We ran r²SCAN+rVV10//rev-vdW-DF2 on the sublimation Ga2(tBu)4(C2H6NO)2(s) → Ga2(tBu)4(C2H6NO)2(g) (C2H6NO has SMILES CN(C)[O-]) (2 formula units per primitive cell of the P-1 molecular crystal) (remark: the same calculation in rev-vdW-DF2 missed its lab check on differences between like compounds) and found that its electronic sublimation energy (no vibrational corrections) is 153.8 kJ mol⁻¹ and its sublimation enthalpy at 298 K from the static energy with a −2RT correction is 148.9 kJ mol⁻¹.